{"compound": "cubic Mo3Ni20B6", "space_group": "Fm-3m", "system": "(100) surface plane, nonmagnetic calculation", "method": "r2SCAN", "surface energy σ [J m-2]": 2.84}
{"compound": "cubic Zr3Al", "space_group": "Pm-3n", "method": "r2SCAN", "remark": "the magnetic order is undecided", "maximum atomic magnetic moment μ_max [μ_B]": 0.06, "saturation magnetisation μ_0M_s [T]": 0.05, "absolute value of the spin polarization at E_F [%]": 36, "energy by which FM order is favored over the best competing order [meV per magnetic atom]": 2}
{"compound": "monoclinic Cu2CdSnSe3S", "space_group": "Cm", "method": "r2SCAN", "calculated energy gap [eV]": 0.06}
{"compound": "orthorhombic Mn5FeN2", "space_group": "Cmmm", "method": "r2SCAN", "volume [Å³/atom]": 11.7}
{"compound": "tetragonal Mg2SnSiP4", "space_group": "I-4", "method": "r2SCAN", "ρ [g/cm³]": 2.90, "decomposition energy (negative if stable) [meV/atom]": 4, "cohesive energy [eV atom⁻¹]": 3.58}
{"compound": "trigonal In2TeO6", "space_group": "P321", "system": "(11-20) surface plane", "method": "r2SCAN+rVV10", "surface energy σ [J m-2]": 1.55}
{"compound": "triclinic BaPd2Pt6HgSi8", "space_group": "P1", "method": "r2SCAN", "calculated energy gap [eV]": 0.00}
{"compound": "rhombohedral Li3Ta8Ir8Al3Sn3Ge2", "space_group": "R3m", "method": "r2SCAN", "volume [Å³/atom]": 17.0}